crystal; space group; functional; lowest Γ-point phonon frequency excluding acoustic modes (imaginary reported as negative) [cm^-1]
tetragonal ordered PbCdS1.5Te0.5; P4mm; MACE-MPA-0 (machine-learned potential); -109.6
monoclinic Au5Ir; C2/m; PET-OMat-S (machine-learned potential); 46.63
Ta2Nb3Ti2; R-3m; PET-OMat-S (machine-learned potential); 56.33
tetragonal C2HfSi; P-4m2; vdW-DF2; 223.6